Computed values

According to r2SCAN0, PtAl7F24 (P-1, no. 2) has an energy of formation of -3.63 eV/atom. According to DFT (PBEsol), the (11-23) face of W2Co3Si Laves phase (without spin polarization) has a surface energy of 3.40 J/m2. According to r2SCAN+U, at the ground state's structure, CaHf(CN2)3 (R3c, no. 161) has an estimated depth of Ce³⁺'s 5d level below the conduction band of 0.60 eV. At the HSE06 hybrid DFT level, Ca4Al6O12(O2) (R3m) shows a net moment of 0.00 μB/atom. According to HSE06 hybrid DFT, Cu8Mo3O16(SO4) (Pm, no. 6) has a volume of 13.4 Å³/atom. According to r2SCAN+rVV10, the (121) face of Li2MgSiTe4 (I-4, no. 82) has a surface energy of 0.49 J/m2. At the r2SCAN meta-GGA level, Ba2SrTa2O5N2 (I4/mmm, no. 139) shows a density of 7.62 g/cm³, an energy above competing phases of 82 meV/atom and a cohesive energy of 6.44 eV/atom. At the a fit to the RPA's screening (on r2SCAN's bands) level, kesterite Cu2ZnSiTe4 shows an inverse range of the screening of 1.19 Å⁻¹.